* BaFe<sub>2</sub>Si<sub>2</sub>O<sub>8</sub> (P-3, trigonal): DFT-PBEsol ΔH<sub>f</sub> -2.28 eV per atom
* Cs<sub>2</sub>GeF<sub>6</sub> (cesium hexafluorogermanate) (Fm-3m, cubic): DFT-r2SCAN ΔH<sub>f</sub> -3.02 eV per atom
* Fe2VAl (I4/mmm), no spin: DFT-r2SCAN ΔH<sub>f</sub> -0.20 eV per atom
* ThNiBeSi<sub>2</sub> (I-4m2, tetragonal): DFT-r2SCAN ΔH<sub>f</sub> -0.68 eV per atom